DFT results

Formula  Symmetry  experimental value  Method  Result
RbFeF4  Pmmn  -  r2SCAN+U  formation energy -2.83 eV atom⁻¹
IrSbTe  P213  density = 11.2 g/cm³ (pyrite type, 298 K, ordered, X-ray density)  DFT-r2SCAN  crystal density 10.94 g/cm3; energy relative to the most stable decomposition products -89 meV atom⁻¹; cohesive energy of the solid 4.46 eV atom⁻¹
Zn2CrN3  Cmc21  -  DFT-r2SCAN  mean atomic volume 11.3 Å³ per atom
CaPd3O4  Pm-3n, #223  -  DFT-r2SCAN  bulk modulus B 184 GPa